Computed values

r²SCAN ΔSCF on r²SCAN+rVV10 geometries run on gaseous triethoxoantimony (Sb(OEt)3), Sb atom (bonded to 3 O), free molecule (remark: its lab check passed, but lacked some of these elements; its calibration, in a metal, may not carry over) finished: core-level Sb 3d5/2 binding energy (from the vacuum level, calibrated to one measured line) = 535.89 eV